Rb$_2$BaMgF$_6$ [No. 14] / r2SCAN meta-GGA / CBM effective mass 0.50 m_e
CaSi(BO3)2 [R-3] / r2SCAN meta-GGA / CBM effective mass 2.20 m_e
RbSnBrCl$_2$ [No. 11] / r²SCAN+rVV10 / CBM effective mass 1.40 m_e
Cs$_2$MnCl$_4$ [No. 11] / r²SCAN+U+rVV10 / CBM effective mass 0.68 m_e
KAc$_2$(IO$_6$)(O$_2$) [No. 10] / r2SCAN meta-GGA / CBM effective mass 0.78 m_e
Ba$_2$GdSbO$_6$ [No. 148] / r2SCAN meta-GGA / CBM effective mass 0.40 m_e
Y$_2$CuS$_4$ [No. 14] / r2SCAN meta-GGA / CBM effective mass 2.00 m_e
C$_7$H$_2$NBr$_3$ [No. 11] / r²SCAN+rVV10 / CBM effective mass 2.70 m_e
Ta2Mo2O11 [R-3m] / r²SCAN+rVV10 / CBM effective mass 0.87 m_e
C10H6ClNO [P21/c] / r²SCAN+rVV10 / CBM effective mass 20.00 m_e
C$_6$H$_7$N$_3$OS [No. 2] / r²SCAN+rVV10 / CBM effective mass 7.00 m_e
Na$_2$Li$_3$TlBr$_6$ [No. 12] / r²SCAN+rVV10 / CBM effective mass 0.58 m_e